Calculations on Ca3In2P4 [C2/c] with HSE06 yield a computed lowest direct bandgap of 1.99 eV and a computed band gap with SOC of 1.91 eV.
Calculations on tetragonal AlGeNi4Zn2 [P4/mmm] with r2SCAN yield a net magnetic moment μ of 0.00 Bohr magnetons per atom.
With r2SCAN, we obtain for CsTi2As2O [I4/mcm] (remark: the magnetic order is undecided) a maximum on-site magnetic moment of 0.10 μB, a saturation magnetic polarisation Js of 0.03 T, a magnitude of the spin polarisation of the Fermi-level density of states of 32 % and an energy change from FM to the most stable non-FM ordering of 1 meV per magnetic atom.
With r2SCAN, we obtain for rhombohedral Cu2Ge2Te3 [R-3m] a modulus of rigidity of 24 GPa and an E of 64 GPa.